* Sn5(BF4)F9 (space group P21/c): r²SCAN+rVV10 avg. Bader charge (Sn) 1.63 e, avg. Bader charge (B) 2.52 e, avg. Bader charge (F) -0.82 e
* tetragonal LaRhGa4Ge2 (space group No. 123): DFT-r2SCAN avg. Bader charge (La) 1.50 e, avg. Bader charge (Rh) -1.04 e, avg. Bader charge (Ga) 0.26 e, avg. Bader charge (Ge) -0.74 e
* tetragonal Ti2RhAl (space group No. 139): DFT-r2SCAN avg. Bader charge (Ti) 0.69 e, avg. Bader charge (Rh) -2.00 e, avg. Bader charge (Al) 0.63 e
* orthorhombic La4MgZn3 (space group No. 47): DFT-r2SCAN avg. Bader charge (La) 0.98 e, avg. Bader charge (Mg) -0.25 e, avg. Bader charge (Zn) -1.22 e
* orthorhombic PbCrO4 (space group No. 62): DFT-r2SCAN avg. Bader charge (Pb) 1.59 e, avg. Bader charge (Cr) 2.17 e, avg. Bader charge (O) -0.94 e
* tetragonal Zr2Ni2Cu (space group No. 127): DFT-r2SCAN avg. Bader charge (Zr) 1.53 e, avg. Bader charge (Ni) -1.21 e, avg. Bader charge (Cu) -0.63 e
* hexagonal V3AsTe3 (space group No. 176): DFT-r2SCAN avg. Bader charge (V) 1.13 e, avg. Bader charge (As) -1.19 e, avg. Bader charge (Te) -0.74 e
* triclinic CsPuGeSe4 (space group No. 2): r²SCAN+rVV10 avg. Bader charge (Cs) 0.82 e, avg. Bader charge (Pu) 1.77 e, avg. Bader charge (Ge) 1.00 e, avg. Bader charge (Se) -0.90 e